formula	symmetry	system	method	remark	result
low quartz (SiO2)	-	selenium substituting for oxygen, charge -1, spin 1/2, about C1 symmetry, nucleus: O with 2 Si at 1.58 to 1.67 Å, 1.67 Å from the atom with the most spin	PBEsol on HSE06 geometries	this charge is never the stable one	isotropic hyperfine parameter a for ¹⁷O -27.7 MHz; axial component of the ¹⁷O hyperfine tensor, (A∥ − A_iso)/2 -1.41 MHz; ¹⁷O nuclear quadrupole coupling e²Qq/h -5.20 MHz; Voronoi spin population of the atom 0.014 electrons
reduced-density amorphous InGaZnO4 (ρ = 5.53 g cm⁻³)	-	O atom (bonded to 1 In, 1 Ga and 2 Zn; 2.99 Å from the defect) at interstitial H (charge -1; as H on metal; nearest metals Ga at 1.6 Å, Zn at 2.0 Å, Ga at 2.6 Å, Zn at 3.1 Å and In at 3.2 Å)	DFT-r2SCAN	not checked against measurements; a learned potential made the glass; usually not the lowest form at this charge; without the cell's charged background, about 0.2 eV higher per unit of positive charge; with the core hole its sign may differ	initial-state O 1s core-level shift (CLS) from the mean O binding energy in the defect-free film 0.28 eV; initial-state oxygen 1s core-electron binding energy minus that of the same atom without the defect 0.03 eV
gas-phase dissociation SiH2MeCl⁻ → SiH2Cl + CH3⁻	-	-	ωB97M-V//ωB97X-D3(BJ)	not checked against measurements; the ion is at best metastable	energy change on dissociation at 0 K 3.29 eV
the gas-phase reaction Y(vinyl)3 → Y(vinyl)2 + vinyl	-	-	r2SCAN-D4//PBE0-D3(BJ)	not checked against measurements	bond dissociation energy at 298 K (as an enthalpy) 321.3 kJ/mol
Si(100)-(2×1):H surface (initially one H per dimer atom) with HCl added at a coverage of 0.8 nm⁻²	-	recoil ejection of SiH2 from the surface, individual trajectory after a 6.438 eV surface-normal kick toward the vacuum on SiH2 as a whole, linked to the slab by 2 Si–Si bonds, its Si located 1.78 Å below the uppermost atom, 1.18 nm² cell at 0 K	r2SCAN molecular dynamics	-	restoring force on SiH2 at 8.47 fs 3.00 eV/Å; restoring force on SiH2 at 18.21 fs 3.57 eV/Å; restoring force on SiH2 at 29.14 fs 3.25 eV/Å; restoring force on SiH2 at 47.27 fs 2.44 eV/Å; restoring force on SiH2 at 87.03 fs 0.54 eV/Å; restoring force on SiH2 at 157.49 fs -0.03 eV/Å
TiN(111) ending in a complete oxygen layer at the would-be nitrogen sites, with every third O atom bonded to H	-	reaction O-H* + MoO2Br2 → O-MoOBr2(OH)*, in-plane cell area 0.93 nm², pressure of the gas 10 Pa	transition-state theory on optB88-vdW//r2SCAN+rVV10	r2SCAN+rVV10 missed its lab check on sticking probabilities; crowded by its periodic images; the adsorbed molecule is an ion; the product can fall back, so it assumes a further step that takes 1 s	lg(r_net / s⁻¹) per site, competing pathways excluded, T = 150 °C 0.2; lg(r_net / s⁻¹) per site, competing pathways excluded, T = 250 °C -2.2; lg(r_net / s⁻¹) per site, competing pathways excluded, T = 350 °C -4.1; lg(r_net / s⁻¹) per site, competing pathways excluded, T = 450 °C -5.4
amorphous In-Ga-Zn oxide (In:Ga:Zn = 10:1:1)	-	O atom (bonded to 3 In; 2.26 Å from the defect) at an O vacancy holding two H (charge +2; as one H on metal and a hydroxyl; the missing O was bonded to 4 In; nearest metals In at 2.1 Å, In at 2.2 Å, In at 2.3 Å, In at 2.3 Å and In at 3.4 Å)	DFT-r2SCAN	such values missed their lab check; a learned potential made the glass	¹⁷O quadrupole coupling constant (C_Q) 2.72 MHz; asymmetry ηQ of the quadrupole coupling tensor 0.63
oxygen interstitial defect in amorphous In-Ga-Zn oxide of metal composition In:Ga:Zn = 1:3:6	-	at a site where it rests at charge 0 as a peroxide ion, with O bonded to Ga at 1.95 Å, Zn at 2.00 Å, Zn at 2.23 Å, and O bonded to In at 2.31 Å, In at 2.36 Å	DD-PBE0	a learned potential made the glass; not checked against measurements, and a related check on crystals missed; a single hole may be bound too weakly; one site in one model; includes a lasting rearrangement of the glass	trap depth Ec − Et (-/2-) 2.11 eV; trap level Et − Ev (-/2-) 1.55 eV
gas-phase DEA reaction CF2I + e⁻ → CF2⁻ + I	-	-	CCSD(T)//ωB97X-D3(BJ)	not checked against measurements	Eth (thermochemical, 0 K) 0.53 eV
aqueous conversion of [Sn(HPO4)(OH)4(H2O)]²⁻ (octahedral, singlet, ligand bound by 1 phosphoryl O, protonated at phosphoryl O) to [Sn(H2PO4)(OH)5]²⁻ (octahedral, singlet, ligand bound by 1 phosphoryl O, protonated at phosphoryl O ×2)	-	balanced by liquid water; ligand, in any protonation state: phosphate	PBE0-D3(BJ)/SMD//B3LYP-D4 with no outer waters	not checked against measurements	standard Gibbs free energy change at 25 °C 0.5 kJ/mol
4H-SiC	-	nickel substituting for silicon, 4H polytype, charge +1, spin 1/2, on the hexagonal site of Si, about Cs symmetry, nucleus: Si with 4 C at 1.87 to 1.90 Å, 3.13 Å from the atom with the most spin	r2SCAN on HSE06 geometries	-	Voronoi spin population of the atom 0.012 electrons
SrTiO3–CaHfO3 perovskite superlattice with (111) orientation	-	2 and 2 cation planes in turn, stress-free, space group R3, pseudocubic axes a ≤ b ≤ c	DFT (LDA)	not checked against measurements; the cell is polar, so this may be a frozen ferroelectric's response; omits the quantum motion that keeps real SrTiO3 non-polar	ionic polarization calculated from formal charges 30.4 μC cm⁻²
surface reaction cyclo[C(CH2CH3)CH2CH2CH2CH](ads) → cyclo[C(CH2CH3)CH2CH2CHCH](ads) + H(ads) on NiSi(111) with mixed Ni/Si termination	-	-	harmonic transition-state theory on rev-vdW-DF2	this method missed its lab check on barriers	base-10 logarithm of the forward reaction rate constant in s⁻¹ at 200 °C 1.9; base-10 logarithm of the forward reaction rate constant in s⁻¹ at 300 °C 3.9; base-10 logarithm of the forward reaction rate constant in s⁻¹ at 400 °C 5.3; log10 of the backward rate constant in site⁻¹ s⁻¹ at 300 °C and unit coverages -2.3; reactive sticking coefficient at 300 °C (log10) -1.0
the gas-phase ion-pair formation e⁻ + AuF3 → AuF2⁺ + F⁻ + e⁻	-	-	PBE0-D3(BJ)//ωB97X-D3(BJ)	not checked against measurements	Eth (thermochemical, 0 K) 10.38 eV
gaseous SiH2(OMe)2	-	name: dimethoxysilane	ωB97X-D3(BJ)	-	Hirshfeld charge of the silicon atom 0.44 e; Hirshfeld atomic charge of each terminal H bound to the Si centre -0.08 e; net Hirshfeld charge per methoxo group -0.14 e
Ce-doped polar orthorhombic HfO2 (Pca2₁) with Ce on 6.25% of cation sites	-	Hf30Ce2O64 SQS (one configuration), (001) film strained biaxially by -1%, collective polarization reversal, o-t-o path	r2SCAN+rVV10	-	average anion displacement relative to the cations 0.571 Å; mean effective charge of an anion over its switching displacement -1.98 e
CH3C(CH)NCCHN(ads) → CH3C(C)NCCHN(ads) + H(ads) on CoAl(110) with mixed Al/Co termination	-	-	rev-vdW-DF2	-	C-H bond length in the transition state (breaking bond) 1.57 Å; abs(ν_imag) at the TS, rigid slab 637 1/cm; q_Bader(ads) at the TS -2.47 e; ΔZPE‡ (forward) -0.15 eV
the reaction Ta(CH3)2Cl2* → Ta(CH3)2Cl* + Cl* on N-terminated ε-TaN(10-11)	-	-	harmonic transition-state theory on optB88-vdW//rev-vdW-DF2	the same calculation in rev-vdW-DF2 missed its lab check on barriers	base-10 logarithm of the forward reaction rate constant in s⁻¹ at 200 °C 13.0; base-10 logarithm of the forward reaction rate constant in s⁻¹ at 300 °C 13.1; base-10 logarithm of the forward reaction rate constant in s⁻¹ at 400 °C 13.1; log10 of the backward rate constant in site⁻¹ s⁻¹ at 300 °C and unit coverages 5.5
amorphous In-Ga-Zn oxide (In:Ga:Zn = 1:1:2)	-	O atom (bonded to 1 Ga and 2 Zn; to 1 In, 1 Ga and 2 Zn without the defect; 3.17 Å from the defect) at interstitial H (charge +1; as a hydroxyl; nearest metals Zn at 2.3 Å, In at 2.6 Å, In at 2.8 Å, Ga at 2.8 Å and Zn at 3.3 Å)	DFT-r2SCAN	not checked against measurements; a learned potential made the glass; without the cell's charged background, about 0.2 eV higher per unit of positive charge; with the core hole its sign may differ	initial-state O 1s core-level shift (CLS) from the mean O binding energy in the defect-free film 0.20 eV; initial-state oxygen 1s core-electron binding energy minus that of the same atom without the defect -0.07 eV
dissociative (e,2e) ionization of gas-phase Li(OH) to OH⁺ and neutral Li	-	-	CCSD(T)//ωB97X-D3(BJ)	not checked against measurements	Eth (thermochemical, 0 K) 17.35 eV
dissociation of adsorbed BH3 into adsorbed BH2 and H on Co(0001)	-	-	rev-vdW-DF2	not checked against measurements	reaction energy at infinite separation of the adsorbed species 0.05 eV
adsorbed ZrI4 on hydroxylated alpha-Al2O3(0001), 15.3 bridging OH/nm²	-	associative (non-dissociative) adsorption at 0.73 nm⁻²	r2SCAN+rVV10	-	shortest adsorbate–surface Zr–O distance 2.24 Å; shortest hydrogen bond donated by surface O-H groups, H···I distance 2.43 Å; largest change in I-Zr bond length on adsorption 0.281 Å
amorphous TiO2 with 4.1 OH per nm²	-	reaction O-H* + MoCl5 → O-MoCl4* + HCl at a full inhibitor layer of trimethoxy(propyl)silane (bound by Si(nPr)(OMe)3 + H* → SiC5H13O2* + CH4O; 2.0 per nm²), 1.46 nm² cell	rev-vdW-DF2//r2SCAN+rVV10	not checked against measurements; from a constrained structure, not a true saddle; one patch of a glass that a learned potential made	ETS relative to the separated reactants 0.07 eV; reaction barrier from the adsorbed state 0.76 eV; change in transition-state energy due to the inhibitor (inhibited − uninhibited, most favorable site on each) 0.78 eV
polar orthorhombic (Pca21) HfO2 with Y on 12.5% of the cation sites and Ta on 12.5% of the cation sites	-	stress-free, one quasi-random Hf24Y4Ta4O64 cell	r2SCAN+rVV10	-	effective coordination number of Y 6.7; d_mean(Y), bond length 2.254 Å; effective coordination number of Hf 6.7; d_mean(Hf), bond length 2.133 Å; effective coordination number of Ta 6.5; d_mean(Ta), bond length 2.040 Å
TiO2 in the rutile structure with Al on 1 of the Ti sites and H on 1 of the interstitial sites in 8 formula units	-	(110) film commensurately strained to a MoO2 substrate, minimum-energy configuration among those examined, P1, ideal rutile axes ordered a ≤ b	PBEsol on r2SCAN+rVV10 geometries	not checked against measurements	average Born effective charge of Al along the a axis 3.38 e; mean Born effective charge Z*bb of Al 3.36 e; site-averaged BEC of Al along c 3.86 e; average Born effective charge of Ti along the a axis 5.07 e; mean Born effective charge Z*bb of Ti 5.31 e; site-averaged BEC of Ti along c 6.84 e
Zn substituting for Si at the (011) twin boundary in C54 TiSi2	-	0.88 solute atoms per nm², with a the shortest axis and c the longest	LAK + Landauer transport	the same calculation in r2SCAN missed its lab check on pure metals' clean boundaries; may not be converged	solute-induced increase in specific grain boundary resistance 0.139 fΩ m²; RA product 0.953 fΩ m²; mean electron reflectance 37.0 %; Landauer conductance per unit cross-sectional area 0.3878 ×10¹⁵ S/m²
WSi2	I4/mmm, No. 139	1/2[1-11](110) slip, interlayer gap 2.20 Å at the cut, pre-compressed by 3% along the slip-plane normal, stress held constant and its work counted	RPBE on r2SCAN geometries	not checked against measurements	unstable SFE with both in-plane and out-of-plane relaxation 2080 mJ/m²
hcp Ti	-	substitutional silver atom	DFT-PBEsol	this method missed its lab check	relaxation volume ΔV_rel -0.6 Å³; dE_f/dε for biaxial strain in the (001) plane, tension positive 25 meV/%; strain coefficient of the formation energy for uniaxial stress along [100], tension positive 7 meV/%
bare bixbyite In2O3(111) surface	-	reaction In* + 3 Htfac(g) → In vacancy holding 3 H + In(tfac)3(g) (tfac = trifluoroacetylacetonate) at a top In atom (originally bonded to 5 O), lateral cell area of 1.78 nm²	rev-vdW-DF2//r2SCAN+rVV10	r2SCAN+rVV10 missed its lab check on which materials etch	overall reaction energy per removed atom -0.88 eV
Si3N4(0001) (β phase, NH2: 6.0 nm⁻², NH: 6.0 nm⁻²)	-	N atom (in C4H14HfN3; bonded to 2 C and Hf; one of 2 alike) of the adsorbed product of the step N-Hf(NMe2)3* + NH3 → N-Hf(NH2)(NMe2)2* + HNMe2 (earlier: Hf(NMe2)4 binds at N-H and loses NMe2 as HNMe2), adsorbed at an areal density of 0.67/nm²	r2SCAN+rVV10	the product may have lower forms	d_min(N–C) 1.44 Å; maximum bond distance r_max(N–C) 1.45 Å; internuclear distance of the nitrogen-hafnium bond 2.05 Å; height relative to the topmost heavy atom of the surface before adsorption 3.0 Å
a Si dangling bond (backed by three Si) with added H near the interface of HfO2 on Si(001)	-	0.7 Å into the Si from interface 2, the lower (001) face of Si against HfO2	DFT-HSE06	one site in one model	net spin magnetic moment in charge state 0 0.00 Bohr magnetons
a-In–Ga–Zn–O with cation ratio In:Ga:Zn = 4:2:3	-	Ga atom (with a share of the trapped electrons; neighbours O at 1.86, 1.87 and 1.90 Å; nearest metal In at 2.66 Å; 3.66 Å from the defect) at an O vacancy holding one H (charge -1; as H on metal; the missing O was bonded to 2 In and 1 Ga; nearest metals Ga at 1.7 Å, In at 2.1 Å, Zn at 2.7 Å, In at 3.4 Å and Zn at 3.5 Å)	DFT-r2SCAN	such values missed their lab check; a learned potential made the glass; it may ionize in a larger cell; metals trap two of the electrons, and in HSE06 such forms are almost never as stable as charge +1; includes a lasting rearrangement of the glass	nuclear quadrupole coupling constant C_Q of ⁷¹Ga 19.9 MHz; asymmetry ηQ of the quadrupole coupling tensor 0.65